DFT results

- hydroxylated monoclinic-HfO2(-111) carrying 2.3 terminal and 2.3 bridging OH/nm², after 3.1/nm² substitutions of Cl for OH, one impact of a neutral 50 eV Ar atom, incidence along the normal, b = 1.87 Å to O at the top and b = 0.10 Å to Hf at depth 1.0 Å below the top, aimed 0.1 Å from the highest Hf atom, slab at 0 K, depths referenced to the host's highest atom, positive below, negative above: r²SCAN molecular dynamics (remark: the pseudopotentials make the closest collision's repulsion too high; the total energy wasn't well conserved; one trajectory, not a mean) PE gain (t = 24.6 fs) 40.55 eV, PE gain (t = 33.2 fs) 3.99 eV, PE gain (t = 39.6 fs) 5.07 eV, PE gain (t = 45.9 fs) 6.38 eV, PE gain (t = 52.3 fs) 7.84 eV, PE gain (t = 92.9 fs) 18.21 eV
- Si(100)-(2×1):H surface (one H per dimer atom) after substitution of Br for H at 6.8 sites/nm², recoil ejection of SiBr from the surface, 16.44 eV of recoil energy imparted along the outward normal to the entire SiBr moiety, attached via 3 Si–Si bonds with its Si lying 2.10 Å beneath the topmost atom, 1.18 nm² simulation cell, 0 K, single run: r²SCAN molecular dynamics PE gain (t = 82.05 fs) 8.55 eV, PE gain (t = 96.02 fs) 9.18 eV, PE gain (t = 110.94 fs) 9.40 eV, PE gain (t = 123.7 fs) 9.27 eV, PE gain (t = 139.19 fs) 8.91 eV